Computed values

At the r²SCAN+rVV10 level, Sc7PdBr12 [R-3] shows a shortest Pd–Sc distance of 2.54 Å and a shortest Sc–Br distance of 2.72 Å.
At the r²SCAN level, AlPd4Hf3 [P4/mmm] shows a worst-axis ρ0λ of 30.1 ×10⁻¹⁶ Ω m².
According to r²SCAN+U+rVV10, WKRb2Cl8 [P-1] has an E_above_hull of 83 meV per atom and a crystallographic density Dx of 3.14 g cm⁻³.
According to r²SCAN+rVV10, NpCeAsO [P2_1] has a Ce spin moment magnitude (with SOC) of 1.01 μ_B, a Np spin moment magnitude (with SOC) of 3.07 μ_B and a total spin moment (SOC included) of 5.67 μB per formula unit.
At the r²SCAN level, PuCe2Sb2N2 [C2/m] shows a shortest Pu–N distance of 2.26 Å, a shortest Ce–N distance of 2.27 Å and a shortest Pu–Sb distance of 3.08 Å.
According to r²SCAN, Sc2MnRb3S6 [C2/m] has a calculated lowest direct bandgap of 0.75 eV.
According to r²SCAN, In5Ag2Sr [Immm] has a mean Bader atomic volume of strontium of 22.1 Å³, a mean Bader atomic volume of silver of 24.6 Å³ and a mean Bader atomic volume of indium of 26.0 Å³.
According to r²SCAN, PtRhZr4 [Cmmm] has a Zr-4d N(EF) per eV per Zr atom of 0.58, a Rh-4d N(EF) per eV per Rh atom of 0.39 and a Pt-5d N(EF) per eV per Pt atom of 0.28.
According to r²SCAN, TaVNiPt [Pmmm] has a shortest Ni–Pt distance of 2.66 Å and a shortest Ta–V distance of 2.66 Å.
At the r²SCAN level, GaRu2 [I4/mmm] shows a mean Bader atomic volume of ruthenium of 14.6 Å³ and a mean Bader atomic volume of gallium of 12.2 Å³.
At the r²SCAN shifted to the HSE06 gap level, AuRhS2 [C2/c] shows a calculated onset energy in excess of the band gap Eg of 0.18 eV, a direct absorption onset at α = 10 μm⁻¹ of 1.74 eV, an absorption coefficient at 589 nm from direct transitions of 22 per μm and a maximum theoretical PV efficiency for a 0.5-micrometer-thick absorber (direct absorption only) of 26.6 %.
According to r²SCAN, SnCuYS3 [Cmcm] has a formation energy per atom of -1.19 eV atom⁻¹.
At the r²SCAN+rVV10 level, CsKPdBr4 [Pmmm] shows a shear modulus of 7.3 GPa, a Young's modulus of elasticity of 18.4 GPa, a ν of 0.27, a crystallographic density Dx of 3.86 g cm⁻³, a bulk modulus of 13.2 GPa and an elastic anisotropy (universal index) of 0.52.
At the r²SCAN level, Al2GeS [I-42d] shows a calculated band gap Eg of 1.49 eV.
According to r²SCAN, CaPtO3 [Cmcm] has a single-crystal elastic constant C44 of 71.8 GPa, a single-crystal elastic constant C55 of 50.6 GPa and a single-crystal elastic constant C66 of 93.0 GPa.
According to r²SCAN shifted to the HSE06 gap, PdAgIO6 [P-31c] has a calculated onset energy in excess of the band gap Eg of 0.17 eV, a direct absorption onset at α = 10 μm⁻¹ of 2.15 eV, an absorption coefficient at 589 nm from direct transitions of 0.00 per μm and a maximum theoretical PV efficiency for a 0.5-micrometer-thick absorber (direct absorption only) of 18.4 %.
At the r²SCAN+rVV10 level, C22H15Cl2O6P [P1] shows an occupation n_2p per C atom of 2.7, an occupied C 2p band centre relative to the VBM of -4.21 eV, an occupation n_1s per H atom of 0.7, an occupied H 1s band centre relative to the VBM of -5.21 eV, an occupation n_3p per P atom of 2.0 and an occupied P 3p band centre relative to the VBM of -5.74 eV.
According to r²SCAN, PuLaLi2O2Se2 [P4mm] has a mean Bader atomic volume of lithium of 3.5 Å³, a mean Bader atomic volume of lanthanum of 19.8 Å³, a mean Bader atomic volume of plutonium of 19.9 Å³, a mean Bader atomic volume of oxygen of 12.8 Å³ and a mean Bader atomic volume of selenium of 37.8 Å³.
At the r²SCAN+rVV10 shifted to the HSE06 gap level, CdYCsS3 [Cmcm] shows a direct absorption onset at α = 1 μm⁻¹ of 3.86 eV, a calculated onset energy in excess of the band gap Eg of 0.09 eV, a direct absorption onset at α = 10 μm⁻¹ of 4.25 eV, an absorption coefficient at 589 nm from direct transitions of 0.00 per μm and a maximum theoretical PV efficiency for a 0.5-micrometer-thick absorber (direct absorption only) of 0.1 %.
According to r²SCAN+rVV10, UNa3Ge2Te6 [C2/m] has a conduction-band density-of-states effective mass of 8.9 m0, a conduction-band effective DOS at 300 K of 6.7e+20 cm⁻³, an energy of the next same-spin conduction band above the lowest conduction band of 0.00 eV, a valence-band hole effective mass of 0.90 m0, a density of states effective mass of holes of 1.8 m0 and a valence-band effective DOS at 300 K of 6.2e+19 cm⁻³.
According to r²SCAN, CaCu5-type LaNi5 [P6/mmm] has a formation energy per atom of -0.23 eV atom⁻¹. Experimentally, LaNi5 (P6/mmm) has a formation enthalpy of -158.9 kJ/mol, or -0.2745 eV/atom (CaCu5 type).
At the r²SCAN+rVV10 level, KFrTe4 [P4/mmm] shows a reflectivity at 450 nm of 68 %, a reflectivity at 550 nm of 69 %, a reflectivity at 633 nm of 69 % and a reflectivity at 650 nm of 69 %.
According to r²SCAN+rVV10, C24H32N4O6 [P-1] has a formation energy per atom of -0.29 eV atom⁻¹.
According to r²SCAN+U+rVV10, CsFeBr4 [Pnma] has a paramagnetic Curie temperature θp of -66 K.